DFT results

With HSE06, we obtain for a (101)-oriented Nb2Rh surface (space group No. 140) (10.0 Å thick film) an electron work function of 4.20 eV.
With r2SCAN, we obtain for a slab cut parallel to the (10-11) plane of MgAg3Ga3 (slab thickness of about 13 Å, indexed in the ordered cell, Ag atoms nearest the surface replaced with Zn) an electron work function of 4.18 eV.
Calculations on a (001) film of LaAuIn (about 12 Å thick (on the ordered crystal's own axes), with Sr for the outermost La) with PBEsol yield an electron work function of 2.75 eV.
With r2SCAN, we obtain for a (001)-oriented RhPt2Cu8 surface (space group No. 12) (11.1 Å thick film) an electron work function of 4.63 eV.
Calculations on the (100) surface of Pd2AuIn2 (space group P4/mbm) (3.7 Å film) with WC yield an electron work function of 4.36 eV.
Calculations on the (100) surface of PtPd6Au2 (space group C2/m) (16.7 Å film) with r2SCAN yield an electron work function of 5.05 eV.
With HSE12s, we obtain for a (10-10)-oriented Sc4RhInGa2 surface (space group No. 166) (4.1 Å thick film) an electron work function of 3.49 eV.
Calculations on a (110)-oriented Fe2CuAl3 surface (space group No. 123) (6.1 Å thick film) with PBEsol yield an electron work function of 4.80 eV.
With LDA, we obtain for a (11-20)-oriented CsReCl6 surface (space group No. 148) (9.3 Å thick film) an electron work function of 6.08 eV.
With r2SCAN+D3(BJ)-ATM+SOC, we obtain for the (10-10) surface of Sc6ZnBi2 (space group P-62m) (6.7 Å film) an electron work function of 3.40 eV.
Calculations on a (001)-oriented Pd2Ag5 surface (space group No. 15) (7.3 Å thick film) with HSE06 yield an electron work function of 4.28 eV.
With r2SCAN, we obtain for a slab cut parallel to the (001) plane of scandium monogermanide (approx. thickness 10 Å, Zr instead of the outermost Sc) an electron work function of 3.52 eV.
With PBEsol, we obtain for the (001) surface of VPt5Ni6 (space group Immm) (16.9 Å film) an electron work function of 5.29 eV.
With LDA, we obtain for a (001)-oriented Mg4Co surface (space group No. 15) (11.7 Å thick film) an electron work function of 2.82 eV.
Calculations on a (100)-oriented LaZnAl surface (space group No. 62) (11.5 Å thick film) with HSE06 yield an electron work function of 4.08 eV.
With EV93, we obtain for a (100)-oriented Zr2Co2Au surface (space group No. 127) (10.4 Å thick film) an electron work function of 3.12 eV.
Calculations on a slab cut parallel to the (110) plane of Zr3RhN (slab thickness of about 9 Å, indexed in the ordered cell, Zr atoms nearest the surface replaced with Sn) with HSE06 (remark: doubtful: this k-mesh is coarse for a metal) yield an electron work function of 4.25 eV.
With r2SCAN, we obtain for a (001)-oriented La2Sb surface (space group No. 62) (21.0 Å thick film) an electron work function of 2.67 eV.
Calculations on a (010)-oriented BaMg5Ga2 surface (space group No. 71) (12.2 Å thick film) with PBEsol yield an electron work function of 3.27 eV.
Calculations on the (10-10) surface of Zr3Ti3SiAs2 (space group P-62m) (17.9 Å film) with HSE06 yield an electron work function of 3.64 eV.
With HSE06, we obtain for the (100) surface of LaPt2Zn2 (space group I4/mmm) (4.0 Å film) an electron work function of 3.69 eV.
With LDA, we obtain for a slab cut parallel to the (10-10) plane of MgYAl (approx. thickness 9 Å, Lu instead of the outermost Y) an electron work function of 3.93 eV.
Calculations on a (001)-oriented TiTaB3 surface (space group No. 63) (9.2 Å thick film) with HSE03 yield an electron work function of 4.30 eV.
With MS0, we obtain for a (110)-oriented Mg5Hf3 surface (space group No. 123) (11.0 Å thick film) an electron work function of 3.70 eV.
Calculations on a (10-10) film of CuIn (about 11 Å thick, with Au for the outermost In) with r2SCAN yield an electron work function of 4.64 eV.
Calculations on the (11-20) surface of ZrAuCu (space group P-6m2) (13.4 Å film) with MS1 yield an electron work function of 4.25 eV.
Calculations on the (10-10) surface of Sr2Ni3 (space group P-3m1) (10.5 Å film) with WC (remark: doubtful: the cells may be in different spin or electronic states, so their differences needn't come from the stated change) yield an electron work function of 1.93 eV.
With r2SCAN+rVV10, we obtain for a (101)-oriented Co4Pt5Cu surface (space group No. 123) (10.6 Å thick film) an electron work function of 4.87 eV.
Calculations on a (110)-oriented Ru3RhAl4 surface (space group No. 123) (8.4 Å thick film) with PBEsol yield an electron work function of 4.80 eV.
Calculations on the (100) surface of Ti2RuNiGe2 (space group Pmn21) (5.7 Å film) with PBEsol (remark: doubtful: the cells may differ in a second way, such as a distortion that only some of them made, so their differences needn't come from the stated change) yield an electron work function of 4.48 eV.
With r2SCAN+D4, we obtain for the (0001) surface of CaMg3 (space group P63/mmc) (10.6 Å film) an electron work function of 3.63 eV.
Calculations on a (110)-oriented Sc3BC3 surface (space group No. 123) (9.3 Å thick film) with r2SCAN yield an electron work function of 3.71 eV.